Computed values

With r2SCAN+rVV10, we obtain for orthorhombic Cs2PtAs in #38 a minimum platinum–arsenic bond distance d_min of 2.37 Å, a minimum cesium–platinum bond distance d_min of 3.47 Å and a minimum cesium–arsenic bond distance d_min of 3.58 Å. Calculations on monoclinic Na4BiInO6 in #5 with r²SCAN yield a minimum bismuth–oxygen bond distance d_min of 2.13 Å, a minimum indium–oxygen bond distance d_min of 2.20 Å and a minimum sodium–oxygen bond distance d_min of 2.31 Å. Calculations on triclinic C12H10Cl2N6O8 in #2 with r2SCAN+rVV10 yield a minimum hydrogen–nitrogen bond distance d_min of 1.04 Å, a minimum carbon–hydrogen bond distance d_min of 1.08 Å, a smallest nitrogen–nitrogen separation d_min of 1.31 Å, a minimum carbon–nitrogen bond distance d_min of 1.33 Å and a minimum oxygen–chlorine bond distance d_min of 1.44 Å. With r²SCAN, we obtain for orthorhombic PrNiIn4 in #63 a minimum nickel–indium bond distance d_min of 2.53 Å, a smallest indium–indium separation d_min of 2.91 Å and a minimum praseodymium–indium bond distance d_min of 3.25 Å. Calculations on tetragonal Sc2Co in #139 with r²SCAN yield a minimum scandium–cobalt bond distance d_min of 2.71 Å. With r²SCAN, we obtain for ZnRhF7 in Imma a minimum rhodium–fluorine bond distance d_min of 1.81 Å and a minimum zinc–fluorine bond distance d_min of 1.89 Å. Calculations on monoclinic Zr2TiNiPd3As4 in #6 with r²SCAN yield a minimum nickel–arsenic bond distance d_min of 2.40 Å, a minimum palladium–arsenic bond distance d_min of 2.49 Å, a minimum titanium–arsenic bond distance d_min of 2.50 Å and a minimum zirconium–arsenic bond distance d_min of 2.73 Å. With r2SCAN+rVV10, we obtain for ScPSe3S in P-1 a minimum phosphorus–sulfur bond distance d_min of 2.06 Å, a minimum phosphorus–selenium bond distance d_min of 2.17 Å and a minimum scandium–sulfur bond distance d_min of 2.67 Å. With r2SCAN+rVV10, we obtain for trigonal FrAg3O2 in #164 a minimum silver–oxygen bond distance d_min of 2.07 Å and a minimum francium–oxygen bond distance d_min of 3.53 Å. Calculations on tetragonal TiV2Al in #123 with r²SCAN yield a minimum titanium–aluminum bond distance d_min of 2.66 Å and a smallest vanadium–vanadium separation d_min of 2.66 Å. With r2SCAN+rVV10, we obtain for tetragonal Cs4FeSe4 in #137 a minimum iron–selenium bond distance d_min of 2.33 Å and a minimum cesium–selenium bond distance d_min of 3.62 Å. Calculations on HfZrCS in P63mc with r²SCAN yield a minimum hafnium–carbon bond distance d_min of 2.28 Å, a minimum zirconium–carbon bond distance d_min of 2.33 Å and a minimum hafnium–sulfur bond distance d_min of 2.66 Å. Calculations on orthorhombic Y3NiSe2 in #71 with r²SCAN yield a minimum yttrium–nickel bond distance d_min of 2.70 Å and a minimum yttrium–selenium bond distance d_min of 2.90 Å. With r²SCAN, we obtain for cubic MoFe4Ni in #216 a smallest iron–iron separation d_min of 2.34 Å, a minimum iron–nickel bond distance d_min of 2.74 Å and a minimum molybdenum–iron bond distance d_min of 2.74 Å. With r²SCAN, we obtain for Ca2Pt3Ge in R-3m a minimum platinum–germanium bond distance d_min of 2.61 Å and a minimum calcium–platinum bond distance d_min of 3.03 Å. Calculations on tetragonal Sr4Ca3 in #139 with r²SCAN yield a smallest calcium–calcium separation d_min of 3.86 Å and a minimum strontium–calcium bond distance d_min of 4.00 Å. Calculations on Pd3Sb2Se2 in C2/m with r²SCAN yield a minimum palladium–selenium bond distance d_min of 2.48 Å and a minimum palladium–antimony bond distance d_min of 2.69 Å. Calculations on LaMg6Zn4 in P-6m2 with r²SCAN yield a minimum magnesium–zinc bond distance d_min of 2.63 Å and a minimum lanthanum–magnesium bond distance d_min of 3.48 Å. With r2SCAN+rVV10, we obtain for monoclinic C7H6FNO in #14 a minimum hydrogen–nitrogen bond distance d_min of 1.02 Å, a minimum carbon–hydrogen bond distance d_min of 1.08 Å, a minimum carbon–oxygen bond distance d_min of 1.25 Å, a minimum carbon–fluorine bond distance d_min of 1.35 Å and a smallest carbon–carbon separation d_min of 1.38 Å. With r²SCAN, we obtain for β-Ag2CO3 a minimum carbon–oxygen bond distance d_min of 1.28 Å and a minimum silver–oxygen bond distance d_min of 2.14 Å. With r2SCAN+rVV10, we obtain for orthorhombic K5SiP3 in #62 a minimum silicon–phosphorus bond distance d_min of 2.18 Å and a minimum potassium–phosphorus bond distance d_min of 3.24 Å. Calculations on monoclinic KNiFe(PO4)2 in #14 with r2SCAN+U yield a minimum phosphorus–oxygen bond distance d_min of 1.52 Å, a minimum iron–oxygen bond distance d_min of 1.91 Å, a minimum nickel–oxygen bond distance d_min of 2.02 Å and a minimum potassium–oxygen bond distance d_min of 2.74 Å. Calculations on hexagonal Ti3Ir3Ge2Si in #189 with r²SCAN yield a minimum iridium–germanium bond distance d_min of 2.46 Å, a minimum iridium–silicon bond distance d_min of 2.46 Å and a minimum titanium–silicon bond distance d_min of 2.69 Å. Calculations on tetragonal Ca5Zn2Sn in #140 with r²SCAN yield a smallest zinc–zinc separation d_min of 2.47 Å, a minimum calcium–zinc bond distance d_min of 3.19 Å and a minimum calcium–tin bond distance d_min of 3.35 Å.